Computed values

Task: estimate the PBEsol on HSE06 geometries result for a germanium atom occupying a magnesium lattice site (Ge_Mg) in rock-salt magnesium monoxide (charge +1, spin 1/2, about Oh symmetry, nucleus: Mg with 6 O at 2.07 to 2.15 Å, 4.24 Å from the atom with the most spin, mean of 6 alike) (remark: this charge is never the stable one).
Answer: magnesium-25 quadrupole coupling constant eQV_zz/h 1.99 MHz and net unpaired spin inside the atomic Voronoi polyhedron 0.009 electrons